Task: estimate the DFT-HSE06 result for cubic NaCdP (F-43m, no. 216).
Answer: calculated E_gap 0.8 eV

Task: estimate the r²SCAN+rVV10 result for C substituting for Se (site 1 of 2) in GaSe (P-6m2) (1 in 16) (remark: doubtful).
Answer: energy of substitution 4.2 eV

Task: estimate the DFT-PBEsol result for a (001)-oriented monoclinic Zr3Au2Zn4 surface (C2/m, no. 12) (14.0 Å slab).
Answer: surface energy per unit area 1.5 J m-2

Task: estimate the DFT-HSE06 result for the (100) surface of AcZnPO (P4/nmm) (6.1 Å film).
Answer: VBM depth below vacuum 4.1 eV

Q: What does MACE-MPA-0 (machine-learned potential) give for a (11-20)-oriented trigonal ordered Cs0.5Na0.5CdSb surface (P-3m1, no. 164) (4.8 Å slab)?
A: The surface energy per unit area is 0.3 J m-2.

Q: What does AM05 give for a (100)-oriented monoclinic Ba2NiB2O6 surface (C2/m, no. 12) (12.3 Å slab)?
A: The calculated E_gap is 0.3 eV.

Q: What does DFT-PBEsol give for a (100)-oriented orthorhombic CrIr surface (Pmma, no. 51) (8.3 Å slab)?
A: The surface energy per unit area is 2.9 J m-2.

Task: estimate the HLE16 result for a (110)-oriented triclinic RbSnCl2I surface (P-1, no. 2) (9.2 Å slab).
Answer: EA 3.8 eV

Task: estimate the DFT-HSE06 result for S substituting for O (site 1 of 3) in Ruddlesden–Popper Sr3Ti2O7 (I4/mmm) (1 in 28).
Answer: calculated largest energy gap near the Fermi level 2.892 eV and calculated HOMO-LUMO gap 2.892 eV
When undoped Sr3Ti2O7 (layered perovskite, I4/mmm) is measured, the band gap is 3.2 eV.

Task: estimate the DFT-r2SCAN result for Pb at the Ge position in Heusler FeCo2Ge (with 12.5% lead).
Answer: cell length a 5.753 Å, mean distance between the dopant and its 8 nearest neighbours 2.591 Å and volume change per atom 2.699 %

Q: What does DFT-PBEsol give for a (110) film of VRu (about 8 Å thick)?
A: The cell length a is 2.971 Å, the cell parameter along the b axis is 4.201 Å, the mean distance to the closest neighbouring atom is 2.505 Å and the thickness d from the bottommost to the topmost atom is 6.425 Å.

Task: estimate the PBEsol+DMFT result for Mn at the W position in D019 WIr3 (with 25% manganese).
Answer: maximum dynamically screened moment of a d shell in the paramagnetic state 3.248 μ_B and max. d-shell μ_inst 3.519 μ_B